| Compound | Symmetry | System | Functional | EA [eV] |
|---|---|---|---|---|
| CoBa2Si2O7 | C2/c | (010) slab, terminated by 2 Ba, with 2 O beneath, from the bulk band edges | HSE06 | -1.27 |
| Zn2Sn2Sb3P | C2 | (001) surface, ending in half a plane of Sb over Zn, from the bulk band edges | r2SCAN+rVV10 | 4.01 |